Task: estimate the r2SCAN meta-GGA result for ZnAlON (Pmc2₁, No. 26) (remark: signs depend on the cell's orientation).
Answer: SHG coefficient d33 -3.72 pm/V, SHG coefficient d32 1.33 pm/V and SHG coefficient d31 0.03 pm/V

Q: What does r2SCAN+U give for MgFeTi₄O₁₀ (Amm2, No. 38)?
A: The root-mean-square displacement of magnesium atoms along a at 298 K is 0.070 angstrom, the rms displacement of Mg along the b axis at 298 K is 0.075 angstrom, the rms thermal displacement of Mg atoms parallel to c at 298 K is 0.075 angstrom, the root-mean-square displacement of iron atoms along a at 298 K is 0.072 angstrom, the rms displacement of Fe along the b axis at 298 K is 0.084 angstrom and the rms thermal displacement of Fe atoms parallel to c at 298 K is 0.072 angstrom.

Q: What does r2SCAN+U and HSE06 give for BiMn2O2(PO4) (Pnma)?
A: The high-frequency dielectric constant ε∞ is 3.58, the ε_ion is 12.3, the optical refractive index is 1.89, the Δn is 0.118, the R (below Eg) is 0.095 and the electronic polarisability is 14.6 Å³ per formula unit.

Q: What does r2SCAN meta-GGA give for K2MgF4 (I4/mmm)?
A: The 1D u_rms(K) at 298 K is 0.114 angstrom, the 1D u_rms(Mg) at 298 K is 0.083 angstrom and the 1D u_rms(F) at 298 K is 0.114 angstrom.

Q: What does r2SCAN + spin-orbit coupling give for CB electrons in churchite-(Y) (YPO₄·2H₂O)?
A: The thermopower at 600 K for a doping level of 1e+18 cm⁻³ is -518 μV K⁻¹, the thermopower at 600 K for a doping level of 1e+19 cm⁻³ is -322 μV K⁻¹, the thermopower at 600 K for a doping level of 1e+20 cm⁻³ is -147 μV K⁻¹ and the thermopower at 600 K for a doping level of 1e+21 cm⁻³ is -60 μV K⁻¹.

Task: estimate the PBEsol on HSE06 bands + spin-orbit coupling result for p-type conduction in orthorhombic diantimony trisulfide.
Answer: 300 K charge-carrier drift mobility parallel to the a-axis 26 cm²/(V s), drift mobility along the b axis at 300 K 58 cm²/(V s) and c-axis drift mobility (300 K) 45 cm²/(V s)

Q: What does r2SCAN+U give for Sr₄CoTiO₈ (Cmmm, No. 65)?
A: The energy above the convex hull is 0.0 meV atom⁻¹ and the calculated density is 5.33 g/cm3.

Q: What does r2SCAN meta-GGA give for ordered inverse spinel dimagnesium titanate?
A: The electron Fröhlich parameter αe is 5.80, the Fröhlich polaron coupling constant for holes is 6.70 and the averaged LO-phonon energy ELO is 84 meV.

Q: What does HSE06 hybrid DFT give for Ag2AsPS4 (P1)?
A: The high-frequency dielectric constant ε∞ is 6.25, the optical refractive index is 2.50, the Δn is 0.340, the R (below Eg) is 0.184 and the electronic polarisability is 27.7 Å³ per formula unit.

Task: estimate the r2SCAN meta-GGA result for lithium metaperiodate (LiIO₄) (P2₁/c, No. 14).
Answer: energy above the convex hull 151 meV atom⁻¹, energy of cohesion 3.05 eV atom⁻¹, calculated density 3.80 g/cm3 and SOC-corrected formation energy -0.674 eV atom⁻¹

Task: estimate the r2SCAN+rVV10 and HSE06 result for MnC6N2H4Br2 (P21).
Answer: 46 component of the elastic stiffness tensor in Voigt notation -5.5 GPa

Task: estimate the r2SCAN meta-GGA result for HgZnS2 (Pmc21) (at 300 K).
Answer: 50% thermal conductivity accumulation frequency 46 cm^-1 and 90% thermal conductivity accumulation frequency 130 cm^-1